At the LAK on r2SCAN geometries level, a Ga atom (bonded to 5 O; 3.26 Å from the defect) at interstitial H (charge -1; as a hydroxyl; nearest metals Ga at 2.5 Å, In at 2.6 Å, In at 2.6 Å, Ga at 2.6 Å and In at 3.1 Å) in In-Ga-Zn oxide (amorphous, 3:1:1 metal atomic ratio) (remark: such values missed their lab check; a learned potential made the glass; metals trap two of the electrons, and in HSE06 such forms are almost never as stable as charge +1) shows a ⁷¹Ga NMR quadrupolar coupling parameter C_Q of -23.8 MHz. According to HSE06 ΔSCF on r2SCAN geometries, a metal with a share of the trapped electrons at an O vacancy holding one H (charge -1; with two electrons trapped on metals) in amorphous Ga-Zn oxide (Ga:Zn = 1:1) (remark: not checked against measurements; a learned potential made the glass; some sites include a lasting rearrangement of the glass) has a 1σ spread of the Ga 2p core-level binding-energy shift over 29 sites where that atom is Ga of 0.30 eV. At the LAK with a full core hole on r2SCAN geometries level, an O atom (neighbours Ga at 1.85 Å (which has 4 O), Ga at 1.88 Å (4 O), Zn at 1.96 Å (4 O); 3.54 Å from the defect) at an O vacancy (charge 0; the missing O was bonded to 1 Ga and 3 Zn; nearest metals Zn at 1.2 Å, Ga at 1.4 Å, Zn at 3.0 Å, Zn at 3.2 Å and Ga at 3.2 Å) in In-Ga-Zn oxide (amorphous, 1:3:2 metal atomic ratio) (1 eV broadening, energy scale calibrated to ZnO's measured peak) (remark: not checked against measurements; a learned potential made the glass; includes a lasting rearrangement of the glass) shows a cross section at the 1st of 2 maxima in the O K-edge NEXAFS spectrum of 1.23 Mb and an O K-edge XAS intensity at the top of peak 2 of 2 (as a cross section) of 0.42 Mb. According to r2SCAN + T-matrix and Boltzmann transport, an interstitial F atom in 4H-silicon carbide (4H polytype, charge +1, no free-carrier scattering, 1e20 defects/cm³) (remark: this method missed its lab check on dopants that give free carriers; the defect's scattering is probably a little low; rough, as an atom is too loosely held to be harmonic) has a phonon thermal conductivity normal to the c-axis at 300 K of 261 W/m-K and a κph(300 K) along c of 221 W/m-K. According to r2SCAN+rVV10, the band of the umbrella of CH3 bonded to N (2 modes per cell) at the reacting site after the step N-Hf(NH2)(NMe2)2* + NH3 → N-Hf(NH2)2(NMe2)* + HNMe2 (earlier: Hf(NMe2)4 binds at N-H and loses NMe2 as HNMe2, then NH3 replaces the grafted group's NMe2 with NH2, releasing HNMe2) on β-Si3N4(0001) surface terminated with 6.0 NH2 and 6.0 NH per nm² (1.5 nm² cell) (remark: not checked against measurements; the product may have lower forms) has an absolute IR intensity A per cell (E-field perpendicular to the surface) of 0.3 km/mol. According to DD-r2SCAN, a defect pair of an In substitutional and a S substitutional in diamond-cubic germanium (in its lowest form at each charge) (remark: one charge would lose its carrier to a band) has a (0/1-) thermodynamic transition level above the valence band edge of 0.70 eV, a pressure coefficient of ε(0/-1) − EV of -8 meV/GPa and a d[EC − ε(0/-1)]/dP of 56 meV/GPa. According to r2SCAN meta-GGA, an O vacancy (charge +1) in amorphous oxide of In and Ga in the atomic ratio 3:1 (remark: not checked against measurements; a learned potential made the glass; such forms are almost never the stable ones; most sites may ionize in a larger cell) has a standard deviation of the full EPR spectrum due to In, Ga and H hyperfine coupling, averaged over 16 sites of 151.9 mT, a σ of the entire EPR pattern (In, Ga and H hfs), min of 16 sites of 61.4 mT, an rms width of the whole ESR spectrum from In, Ga and H hyperfine splittings (largest of 16 sites) of 547.3 mT and a SD (1σ) of the rms width of the whole EPR hyperfine pattern (In, Ga and H nuclei, 16 sites) of 126.4 mT. According to r2SCAN molecular dynamics, one impact of a neutral 15 eV Ar atom on bare Si0.5Ge0.5(100), with buckled dimers (p(2×2)) (incident along the normal, aimed at a point 0.1 Å from the middle of the widest gap between the top atoms, on a line that passes 0.51 Å from Ge 2.9 Å below the top and 1.52 Å from Ge 4.3 Å below the top, slab at 0 K) (remark: one trajectory, not a mean) has a final kinetic energy of the remaining atoms after 335 fs of 4.77 eV, a potential-energy increase ΔEp in the final frame, at 335 fs of 3.71 eV and a cumulative energy removed by heat-bath damping at the end of the run (t = 335 fs) of 1.36 eV. According to HSE06 + transition-state theory with a kT/h prefactor, a near-interface dangling-bond defect on a C atom bonded to three Si atoms, in SiO2 on the polar (0001)/(000-1) surfaces of 4H-SiC (0.8 Å into the 4H-SiC from interface 2, the C face, (000-1), of 4H-SiC against SiO2, total charge +1, reaction: among the atoms of C-H + H in a bond of the channel, a step that breaks C-H and Si-H and forms C-H and C-Si) (remark: one path at one site in one model; a more direct path may be much lower; this method missed its lab check) has a log10(k_forward [s⁻¹]), ZPE included, at 125 °C of 3.3 and a log10(k_forward [s⁻¹]), ZPE included, at 400 °C of 7.4. According to harmonic transition-state theory on rev-vdW-DF2, the reaction Al(N(CH3)2)2Cl* → Al(N(CH3)2)2* + Cl* on Al-terminated NiAl(100) (remark: this method missed its lab check on barriers) has a log10 of the forward rate constant in s⁻¹ at 200 °C of 6.5, a log10 of the forward rate constant in s⁻¹ at 300 °C of 7.9, a log10 of the forward rate constant in s⁻¹ at 400 °C of 8.9, a 300 °C reverse rate constant per site at unit coverages, log10(k/s⁻¹) of 9.0 and a log10 of the fraction of gas-phase collisions with the surface that lead to reaction at 300 °C of 0.0. At the r2SCAN meta-GGA level, a defect pair of B substituting for Mg and F substituting for O in B1 magnesium oxide (charge 0, Cs symmetry, local vibrational mode: the 2nd highest of 2, an asymmetric O-B-O stretch) (remark: its lab check passed, but had no case like this) shows a change in harmonic wavenumber when the defect's boron-11 atom is replaced by boron-10 of 21.1 cm^-1. According to r2SCAN on r2SCAN+rVV10 geometries, the reaction Nb-O + H2S → Nb-SH + H-O of one molecule with one Nb-O bond in Nb2O5 with an amorphous structure (lowest found in a search over such bonds) (remark: the same calculation in r2SCAN+rVV10 missed its lab check on reaction energies; a learned potential made the glass; the search is unsure in glasses with a metal; the attacked bond doesn't fully break) has an overall reaction energy from the free gas molecule and guest-free glass to the product (negative if downhill) of -0.26 eV. According to optB88-vdW on rev-vdW-DF2 geometries, an ordered monolayer of the carboxylic acid C9H18O2 (R-COOH → RCOO* + ½ H2, R = octyl) on pristine Pd(111) (5.09 molecules per nm², 1 per cell) (remark: this kind of calculation missed its lab check; r2SCAN+rVV10's magnetism here may be an artefact; such changes were mostly too negative; noisy by about 0.05 eV) has a coating-induced work function change of -1.34 eV. According to r2SCAN meta-GGA, V_{O}-mediated F_{O} diffusion in cubic yttrium oxide (path: the lowest for long-range travel, charge +3) (remark: the pair may not be bound; a rival form or path lies close; not checked against measurements) has a ΔVm (> 0 if the migration barrier rises under compression) of 3.0 Å³, a lowest slope of migration energy vs. tensile biaxial strain in the (001) plane among hop orientations of -122 meV/%, a biaxial strain sensitivity of the activation energy for migration, (001) plane, tension positive, signed maximum over orientations of 47 meV/%, a lowest (signed) strain coefficient of the migration energy among orientations, under uniaxial tension along [110] of -60 meV/% and a max. dE_m/dε over orientations (uniaxial stress ∥ [110], tensile ε > 0) of 22 meV/%. At the RPBE//rev-vdW-DF2 level, the reaction Si2H6* → 2 SiH3* on Co/Si-terminated CoSi(100) precovered with 8.5 Cl per nm² (1.17 nm² cell) (remark: not checked against measurements; the surface itself rearranges; it may split as it lands) shows a ΔEr (each adsorbed species calculated separately) of 1.76 eV. At the r2SCAN meta-GGA level, a primary Al recoil in hexagonal AlN (aluminum nitride) (P6_3mc) (wurtzite structure, bonded to 4 N, 192-atom cell at 0 K, kicked about 3° off [10-10], 59° from pointing at a bonded neighbour, on a line that passes 0.5 Å from the N atom 3.6 Å ahead, one trajectory after a recoil of 97.2 eV) (remark: not checked against measurements) shows a trajectory's peak potential energy above that of the defect-free crystal of 68.12 eV.